DFT results

* Pm-3m TiTc (100)/Pnma BiF3 (010) contact: r2SCAN+rVV10 with HSE06 band edges (remark: this method failed a lab check: a barrier's change between two metals on one substrate) hole barrier 4.38 eV
* P4/mmm TaRu(101) on P-3m1 Hf2N2S(0001): r2SCAN+rVV10 with HSE06 band edges (remark: this method failed a lab check: a barrier's change between two metals on one substrate) electron barrier 0.0292 eV, hole barrier 1.72 eV
* hexagonal ZnSc3N2 (P63/mmc), (0001) surface plane: DFT (r2SCAN) surface energy 1.3 J/m²
* R3m NiS (10-11)/C2/c CaGa4O7 (100) contact: r2SCAN+rVV10 with HSE06 band edges (remark: this method failed a lab check: a barrier's change between two metals on one substrate) electron barrier 2.08 eV, hole barrier 2.41 eV
* I4/m Ti4O5 (001) on top of Fm-3m Cu (100), lattice match 2: r2SCAN+rVV10 work of separation 2.00 J/m², shortest distance across 2.31 Å, contact potential -2.55 eV
* R-3c TeO3(01-12) on P42/mnm MnF2(100): r2SCAN+rVV10 with HSE06 band edges valence offset (film less substrate) -1.03 eV, conduction offset (film less substrate) -2.70 eV
* monolayer PdS2 stacked on monolayer HfS2: HSE06 with r2SCAN's spin-orbit shift calculated lower sheet's gap 2.01 eV, calculated upper sheet's gap 2.21 eV
* Pnnm PtGe2 (010) on top of Fm-3m TiN (100): r2SCAN+rVV10 work of separation 1.33 J/m², shortest distance across 2.04 Å, contact potential 1.86 eV
* Fm-3m Cs2PbCl6(110) on I-42d CuGaS2(110): r2SCAN+rVV10 with HSE06 band edges valence offset (film less substrate) -1.15 eV, conduction offset (film less substrate) -0.914 eV
* monoclinic strontium yttrium niobate (P21/c): an optimally tuned hybrid (PBE-based, with a spin-orbit correction) calculated excess of the least direct gap over the band gap, by the optimally tuned hybrid 0.03 eV
* rutile-structured SiO2 (100) covered by CuPd (110): r2SCAN+rVV10 (remark: this method failed a lab check: a work of adhesion's change between two substrates) work of separation 0.430 J/m², work of adhesion (at most twice the metal's surface energy) 0.429 J/m², contact angle 141 degrees
* I-43m Li3NbO4(110) on F-43m CdS(110): r2SCAN+rVV10 with HSE06 band edges valence offset (film less substrate) -1.39 eV, conduction offset (film less substrate) 1.99 eV
* I4/mmm In (101) on top of Fd-3m LaNi2 (111): r2SCAN+rVV10 work of separation 2.22 J/m², shortest distance across 2.55 Å, contact potential 0.725 eV
* I-42d CdSnP2(100) on R-3m CuGaO2(01-12): r2SCAN+rVV10 with HSE06 band edges valence offset (film less substrate) 0.451 eV, conduction offset (film less substrate) -0.790 eV
* Pmmn CuTe (001) on top of P63mc GaN (10-10): r2SCAN+rVV10 (remark: this method failed a lab check: work of separation) work of separation 0.428 J/m²
* P-62m NaO(0001) on P-3m1 MgCl2(0001): r2SCAN+rVV10 with HSE06 band edges valence offset (film less substrate) 5.35 eV, conduction offset (film less substrate) 2.32 eV
* Im-3m Mo (110)/C2/c LiTa3O8 (110) contact, lattice match 2: r2SCAN+rVV10 with HSE06 band edges (remark: this method failed a lab check: a barrier's change between two metals on one substrate) electron barrier 0.805 eV, hole barrier 4.10 eV
* Pnma Rb2ZnCl4 (001) on top of Pmn21 Cu2ZnSiS4 (010): r2SCAN+rVV10 work of separation 0.224 J/m², shortest distance across 2.47 Å, interface dipole -0.910 eV
* Au(111) on SrO(001) (rock salt structure): r2SCAN+rVV10 (remark: this method failed a lab check: a work of adhesion's change between two substrates) work of separation 0.860 J/m², work of adhesion (at most twice the metal's surface energy) 0.856 J/m², contact angle 107 degrees
* Fm-3m Pd (111) on top of P212121 BaGeO3 (001): r2SCAN+rVV10 shortest distance across 2.15 Å, interface dipole 1.93 eV
* R-3m RbHoO2 (10-14)/Pnma BaSi2O5 (100): r2SCAN+rVV10 with HSE06 band edges (remark: 4f levels left out) valence offset (film less substrate) 1.95 eV, conduction offset (film less substrate) 0.330 eV
* Fm-3m AcH2 (110)/F-43m GaAs (110) contact: r2SCAN+rVV10 with HSE06 band edges (remark: this method failed a lab check: a barrier's change between two metals on one substrate) electron barrier 0.788 eV, hole barrier 0.518 eV
* monolayer BiClTe stacked on monolayer ZrS3: r2SCAN+rVV10 with HSE06 band edges (remark: this method failed a lab check: barrier for holes) hole barrier from the lower sheet into the upper -0.647 eV
* Fm-3m Rh2P (111) on top of Cccm SrGa2Te4 (010): r2SCAN+rVV10 (remark: this method failed a lab check: work of separation) work of separation 0.811 J/m²
* hexagonal dihafnium selenide (P63/mmc): DFT (r2SCAN) bulk modulus 124 GPa
* junction between In0.3125Al0.3125Ga0.375As0.25Sb0.75 and Al0.125In0.875As, coherently strained to (110)-oriented InAs: HSE06 + SOC electron barrier from the first layer into the second -0.800 eV, hole barrier from the first layer into the second 0.486 eV, calculated first layer's gap 0.771 eV, calculated second layer's gap 0.457 eV
* P63/mmc BN (0001)/R-3m CaCN2 (01-12): r2SCAN+rVV10 with HSE06 band edges valence offset (film less substrate) -1.25 eV, conduction offset (film less substrate) -0.590 eV
* P63mc AlN (10-10)/P6322 BaAl2O4 (0001): r2SCAN+rVV10 with HSE06 band edges valence offset (film less substrate) 1.03 eV, conduction offset (film less substrate) 1.04 eV
* F-43m SiC(110) on Fm-3m MgO(100): r2SCAN+rVV10 work of separation 1.80 J/m², shortest distance across 1.73 Å, interface dipole 2.54 eV
* Cmcm ScGe2 (001) on top of F-43m GaN (110): r2SCAN+rVV10 shortest distance across 1.95 Å, interface dipole -0.163 eV
* R3m MoS2(0001) on P-3m1 HfS2(0001): r2SCAN+rVV10 work of separation 0.290 J/m², shortest distance across 3.40 Å, interface dipole 0.00210 eV
* YFe2Si2 (I4/mmm), (116) surface: DFT (r2SCAN) surface energy 1.8 J/m²